Computed values

At the LAK on r2SCAN geometries level, an In atom (neighbours O at 2.05, 2.11, 2.16, 2.18, 2.24 and 2.36 Å; nearest metal Zn at 2.98 Å; 4.3 Å from the defect) at interstitial H (charge 0; as H on metal; nearest metals Zn at 1.8 Å, Zn at 1.8 Å, Zn at 3.4 Å, Zn at 3.4 Å and Ga at 3.5 Å) in amorphous InGaZnO4 of low density (5.53 g/cm³) (remark: a learned potential made the glass; the isotropic part lacks core polarization; this form is never the stable one in HSE06) shows an isotropic ¹¹⁵In hyperfine coupling of -21.8 MHz, a principal ¹¹⁵In hyperfine value (smallest in size) of -18.8 MHz, a principal ¹¹⁵In hyperfine value (middle in size) of -23.0 MHz and a principal ¹¹⁵In hyperfine value (largest in size) of -23.5 MHz.